DFT results

We ran LDA on V6RuMo (Amm2) and found that its electronic density of states near the Fermi level (within about 0.2 eV) is 1.030 states/eV per atom.
When ordered Mg$_{0.5}$Cd$_{0.5}$Pt (No. 139) is calculated with LDA, the electronic density of states near the Fermi level (within about 0.2 eV) is 0.262 states/eV per atom and the Fermi velocity averaged over the Fermi surface is 10.05 10⁵ m/s.
When orthorhombic CuIr2ScB2 (Cmmm) is calculated with LDA, the electronic density of states near the Fermi level (within about 0.2 eV) is 0.515 states/eV per atom.
When intermetallic BaMg$_{2}$InGa (No. 107) is calculated with AM05, the electronic density of states near the Fermi level (within about 0.2 eV) is 0.500 states/eV per atom.
When ordered InAs$_{0.4}$Sb$_{0.6}$ (No. 166) is calculated with r2SCAN, the electronic density of states near the Fermi level (within about 0.2 eV) is 0.555 states/eV per atom, the polycrystalline shear modulus in the Voigt-Reuss-Hill approximation is 23.18 GPa, the E$_{Hill}$ is 61.65 GPa, the elastic modulus C$_{11}$ is 92.13 GPa, the elastic modulus C$_{12}$ is 38.10 GPa and the elastic modulus C$_{13}$ is 50.71 GPa.
We ran mBEEF on orthorhombic RuB$_{2}$ and found that its electronic density of states near the Fermi level (within about 0.2 eV) is 0.186 states/eV per atom.
When Al$_{4}$N$_{3}$As (No. 25) is calculated with HSE06, the electronic density of states near the Fermi level (within about 0.2 eV) is 0.091 states/eV per atom.
We ran HSE06 on intermetallic TiIrRhPt (No. 47) and found that its electronic density of states near the Fermi level (within about 0.2 eV) is 0.302 states/eV per atom, its Fermi velocity averaged over the Fermi surface is 7.111 10⁵ m/s, its polycrystalline shear modulus in the Voigt-Reuss-Hill approximation is 184.2 GPa, its E$_{Hill}$ is 457.1 GPa, its Voigt-Reuss-Hill Poisson ratio ν$_{VRH}$ is 0.241 and its speed of sound (longitudinal, polycrystalline) is 5.848 km/s.